First-principles data

r²SCAN ΔSCF on r²SCAN+rVV10 geometries run on clean (100) surface of silicon with p(2×2) ordering of buckled dimers, N atom (in C9H17HfN2; bonded to 2 C and Hf, and to Si of the surface) of the adsorbed product of the step HfCp(NMe2)3 → Hf(C5H5)(NMe2)2* + NMe2*, at a coverage of 0.85/nm² (remark: not checked against measurements; the product may have lower forms) finished: ΔBE(N 1s) vs. N bonded to 2 C and 1 Hf in HfCp(NMe2)3(g) = 1.48 eV, initial-state N 1s CLS (ref.: N bonded to 2 C and Hf in gas-phase HfCp(NMe2)3) = 3.17 eV, N 1s final-state shift with respect to N bonded to 2 C and Hf in the free HfCp(NMe2)3 molecule = -1.69 eV
PBEsol ΔSCF on r²SCAN+rVV10 geometries run on bare cubic TaN(100), distorted, N atom (in H4NSi2; bonded to 2 Si, and to Ta of the surface) of reacted trisilylamine (split into SiH2 (on N and Ta), 3 × H (on Ta) and H4NSi2 (on N and Ta)), coverage 0.65 per nm² (remark: not checked against measurements; the thin slab distorts; the surface is metastable, as it has a lower form; the slab is probably too thin, so it may be 0.4 eV off; other products may be lower) finished: shift in N 1s core ionisation energy (binding energy plus adsorbate-free surface work function) relative to nitrogen attached to 3 Si in SiH3(NSi2H6) gas = -3.29 eV
PBEsol ΔSCF on r²SCAN geometries run on β-Si3N4 (P6_3/m), interstitial O atom next to Si-site Mg, charge -2, atom: N with 1 O at 1.51 Å, 2 Si at 1.71 Å and 1 Mg at 2.02 Å, 1.5 Å from the defect (remark: such values missed their lab check) finished: ΔEB(N 1s) relative to the same site in the perfect lattice = 0.12 eV, N 1s core-level binding energy shift relative to the average over N sites in the perfect crystal = 0.22 eV
r²SCAN ΔSCF run on wurtzite GaN (P63mc), B on Ga's site next to interstitial N, charge -1, atom: N with 1 B at 1.44 Å, 1 N at 1.47 Å and 1 Ga at 2.00 Å, part of the defect (remark: such values missed their lab check) finished: N 1s binding energy shift with respect to the pristine bulk = -1.01 eV, N 1s BE shift due to initial-state effects, relative to the perfect lattice = -1.47 eV, core-hole screening component of the nitrogen 1s XPS chemical shift vs. the defect-free crystal = 0.46 eV
HSE06 ΔSCF on r²SCAN+rVV10 geometries run on α-cristobalite SiO2(101) slab with single (Q3) silanols at a coverage of 4.9 nm⁻², N atom (in C9H17HfN2O3; bonded to 2 C and Hf; accepting an H bond from O; one of 2 alike) of the adsorbed product of the step O-Hf(C5H5)(NMe2)2* + O3 → O-Hf(C5H5)(NMe2)(NMeCH2-OOOH)* (earlier: HfCp(NMe2)3 binds at O-H and loses NMe2 as HNMe2), at a coverage of 0.61/nm² (remark: not checked against measurements; the product may have lower forms) finished: ΔBE(N 1s) vs. N bonded to 2 C and 1 Hf in HfCp(NMe2)3(g) = 0.75 eV
PBEsol ΔSCF on r²SCAN+rVV10 geometries run on adsorbate-free Ir (111) facet, N atom (bonded to 2 C and Ta, and to Ir of the surface; one of 3 alike) of intact adsorbed Ta(NMe2)5, at a coverage of 0.98/nm² (remark: not checked against measurements; partly dissociated, with a bond stretched by over 18%) finished: core-level N 1s binding-energy shift (relative to N bonded to 2 C and Ta in gaseous Ta(NMe2)5, 1.45, 1.45 and 2.04 Å from its heavy neighbours, after adding the adsorbate-free surface's work function) = 1.36 eV
r²SCAN ΔSCF on r²SCAN+rVV10 geometries run on adsorbate-free Mo (110) facet, N atom (bonded to 2 C and Zr, and to Mo of the surface; one of 3 alike) of intact adsorbed ZrCp(NMe2)3, at a coverage of 0.89/nm² (remark: not checked against measurements) finished: N 1s core-level shift with respect to N bound to 2 C and Zr in gaseous ZrCp(NMe2)3 after adding the adsorbate-free surface's work function = 0.58 eV, initial-state part of the N 1s shift (relative to N bonded to 2 C and Zr in gaseous ZrCp(NMe2)3, after adding the adsorbate-free surface's work function) = 2.69 eV, final-state (screening) part of the N 1s shift (relative to N bonded to 2 C and Zr in gaseous ZrCp(NMe2)3, after adding the adsorbate-free surface's work function) = -2.11 eV
r²SCAN ΔSCF on r²SCAN+rVV10 geometries run on uncovered (111) face of CoSi2 with a terminal silicon–cobalt–silicon trilayer, N atom (in C3H10AlN; bonded to 3 C and Al) of reacted AlH3(NMe3) (split into C3H11AlN (on Co and Si) and H (on Co)), at a coverage of 0.91/nm² (remark: not checked against measurements; other products may be lower; the hole is probably overscreened in this small cell) finished: core-level N 1s binding-energy shift (relative to N bonded to 3 C and Al in gaseous AlH3(NMe3), after adding the adsorbate-free surface's work function) = 0.06 eV, final-state (screening) part of the N 1s shift (relative to N bonded to 3 C and Al in gaseous AlH3(NMe3), after adding the adsorbate-free surface's work function) = -1.77 eV
PBEsol ΔSCF on r²SCAN geometries run on monoclinic HfO2 (P21/c), N on O's site next to interstitial H, charge 0, on the O site with 3 Hf at 2.04 to 2.14 Å, atom: N with 1 H at 1.03 Å, 3 Hf at 2.11 to 2.19 Å and 2 O at 2.58 to 2.63 Å, part of the defect (remark: such values missed their lab check) finished: N 1s XPS chemical shift vs. N on the O site (q = -1) = 0.98 eV
r²SCAN ΔSCF on r²SCAN+rVV10 geometries run on bare NiSi (010) substrate (Pnma axes, b < a, c), N atom (in C6H18N3Si; bonded to 2 C and Si; N-C 1.45 Å, N-Si 1.72 Å) of reacted SiH(NMe2)3 (split into C6H18N3Si (on Si) and H (on Ni)), at a coverage of 0.89/nm² (remark: not checked against measurements; the thin slab distorts; the surface is metastable, as it has a lower form; other products may be lower; the hole is probably overscreened in this small cell) finished: ΔBE(N 1s) vs. N bonded to 2 C and Si in SiH(NMe2)3(g) (adsorbate-free surface work function added) = 0.21 eV, final-state (screening) part of the N 1s shift (relative to N bonded to 2 C and Si in gaseous SiH(NMe2)3, after adding the adsorbate-free surface's work function) = -1.73 eV
HSE06 ΔSCF run on Si3N4 on the polar faces of Al0.25Ga0.75N, N atom (bonded to 3 Ga at 1.88 Å; 5.6 Å from the defect's centre; 0.8 Å into the Al0.25Ga0.75N from the interface at the N face (000-1) of Al0.25Ga0.75N) at an N vacancy (charge -1; 2.3 Å into the amorphous Si3N4 from the interface at the N face (000-1) of Al0.25Ga0.75N) in a stack (remark: atoms' shifts narrowly missed their lab check; one small model of the interface; includes a wider rearrangement of the stack; a bond of the stack has broken) finished: N 1s core-level shift relative to the same atom in the defect-free structure = -0.17 eV
r²SCAN ΔSCF on r²SCAN+rVV10 geometries run on 4H-SiC(0001), with one OH on each top Si atom, N atom (in C8H26N4Zr; bonded to 2 C and Zr; one of 2 alike) of reacted Zr(NMe2)4 (turned into C8H26N4Zr (with H2 from the slab, on O)), coverage 1.02 per nm² (remark: not checked against measurements; an idealized termination; other products may be lower) finished: N 1s core-level shift relative to N bonded to 2 C and Zr in gas-phase Zr(NMe2)4 = -0.41 eV, ΔE_initial(N 1s) relative to N bonded to 2 C and Zr in Zr(NMe₂)₄(g) = 0.58 eV, final-state (screening) part of the N 1s shift (relative to N bonded to 2 C and Zr in gaseous Zr(NMe2)4) = -0.99 eV
r²SCAN ΔSCF on r²SCAN+rVV10 geometries run on Ge(100)-(2×1) with every dimer capped by one OH and one H, the OH groups aligned on one side of the row, N atom (in C6H18HfN3; bonded to 2 C and Hf; one of 3 alike) of the adsorbed product of the step O-H* + Hf(NMe2)4 → O-Hf(NMe2)3* + HNMe2, at a coverage of 0.78/nm² (remark: not checked against measurements; the product may have lower forms) finished: N 1s binding energy shift relative to N bonded to 2 C and one Hf in gas-phase TDMAH = -0.40 eV, initial-state contribution to the N 1s core-level shift relative to N bonded to 2 C and Hf in gas-phase Hf(NMe2)4 = 0.58 eV, part of the N 1s core-level shift arising from screening of the core hole, referenced to N bonded to 2 C and Hf in tetrakis(dimethylamino)hafnium vapor = -0.98 eV
HSE06 ΔSCF on r²SCAN geometries run on wurtzite AlN, N interstitial next to a N interstitial, charge -2, atom: N with 4 Al at 1.81 to 2.15 Å, 2.4 Å from the defect (remark: such values missed their lab check) finished: N 1s binding energy shift with respect to the pristine bulk = -1.82 eV
r²SCAN ΔSCF on r²SCAN+rVV10 geometries run on Ru(0001)-p(2×2)-O (θ = 1/4, hcp sites), N atom (in H3N2; bonded to 2 H and N, and to Ru of the surface) of the adsorbed product of the step N2H4 → NHNH2* + H* (N2H4 dissociates at a bond to H), at a coverage of 0.99/nm² (remark: not checked against measurements; the product may have lower forms) finished: N 1s core-level shift relative to N bonded to 2 H and one N in gas-phase N2H4 after adding the work function of the adsorbate-free surface = -0.16 eV, initial-state contribution to the N 1s core-level shift relative to N bonded to 2 H and N in gas-phase N2H4 (work function of the adsorbate-free surface added) = 3.41 eV, screening contribution to the N 1s binding energy shift with respect to N bound to 2 H and N in gaseous N2H4 (adsorbate-free surface work function added) = -3.57 eV
PBEsol ΔSCF on HSE06 geometries run on Si3N4 on (111)-oriented Si, N atom (bonded to 1 H at 1.02 Å and 3 Si at 1.82 to 1.88 Å; 5.2 Å into the amorphous Si3N4 from the interface) in a stack (remark: atoms' shifts narrowly missed their lab check; one small model of the interface) finished: N 1s binding energy shift relative to the average inside the amorphous Si3N4 = 1.91 eV, N 1s BE shift due to initial-state effects, relative to the average BE inside the a-Si3N4 layer = 1.81 eV, electronic relaxation contribution to the N 1s BE shift from the average over interior nitrogen atoms of the amorphous Si3N4 = 0.10 eV